{"compound": "orthorhombic NiKCs4O4", "space_group": "Pbca, no. 61", "method": "r2SCAN+U", "formation enthalpy [eV per atom]": -1.2}
{"compound": "tetragonal yttrium sesquisulfide (Y2S3)", "space_group": "P-4m2, no. 115", "method": "r²SCAN", "formation enthalpy [eV per atom]": -2.4, "measured": "Y2S3 (P21/m): formation enthalpy -1180 kJ/mol (298 K)"}
{"compound": "cubic GaNiCoFe", "space_group": "F-43m, no. 216", "method": "r²SCAN", "formation enthalpy [eV per atom]": -0.3}
{"compound": "monoclinic Ge2As2Te5", "space_group": "Cm, no. 8", "method": "r2SCAN+rVV10", "formation enthalpy [eV per atom]": 0.0}